Computed values

compound	system	functional	remark	energy change on moving the solute from a substitutional site in bulk Ru to the most stable segregation site [eV]
Sn at the Σ7 (21-30)[0001] symmetric tilt grain boundary in hcp Ru	one solute atom per 0.61 nm²	DFT (PBEsol)	the same calculation in r2SCAN missed its lab check	-1.64